Computed values

DFT (LDA) run on HfAuCuZn (F-43m), (110) surface, 8.9 Å film finished: work function = 4.4 eV
r2SCAN+D3(BJ) run on Au2CuSn3 (P6322), (11-20) surface, 3.7 Å film finished: density of states within about 0.2 eV of the Fermi energy = 0.398 states/eV per atom
DFT-PBEsol run on MgNi2Ga (P4/mmm, no. 123) finished: bulk modulus B = 121 GPa
optB86b-vdW run on Hf2TiSe6 (P-31m, no. 162) (remark: doubtful: it includes the strain energy of another functional's geometry) finished: formation enthalpy = -1.3 eV atom⁻¹
DFT-HSE06 run on FePSe (P21/c), (001) surface, 10.6 Å film finished: calculated bandgap = 1.0 eV
DFT-r2SCAN run on Mg3Ge2 (P4/mbm) finished: calculated bandgap = 0.0 eV
DFT (LDA) run on ordered La4Si0.5Ge2.5 (I-4, no. 82), neutral lanthanum interstitial (La(i)), 28-atom cell, from the pure elements (remark: doubtful: it includes the strain energy of another functional's geometry) finished: formation energy = 1.3 eV
DFT-PBEsol run on IrNiCuAl, (110)-oriented film, about 8 Å thick, with Ga for the outermost Al finished: calculated bandgap = 0.0 eV
AM05 run on Sn5Si3Ge2 (Cm) (remark: doubtful: it includes the strain energy of another functional's geometry) finished: energy of mixing ΔE_mix (reference states: SnGe and SnSi, both in space group Cm) = 9.116 meV/atom
DFT-PBEsol run on AgPb2ClBr4 (C2/m, no. 12) finished: lowest optical-branch frequency at the BZ center (negative for an imaginary mode) = 31.06 cm-1
DFT-PBEsol run on Sr3Pt4Zn4 (C2/m), Cu substituting for Zn (4-fold site), 1 in 12 finished: density of states within about 0.4 eV of the Fermi energy = 0.344 states/eV per atom
DFT-r2SCAN run on Cs2SrZn2Se4 (010) surface (C2/m, no. 12), 6.3 Å film finished: electron affinity = 2.4 eV